{"formula": "CuGaPCl", "sg": "R3m", "case": "(11-20) surface, 7.7 Å film", "xc": "r²SCAN", "electron affinity [eV]": 3.6}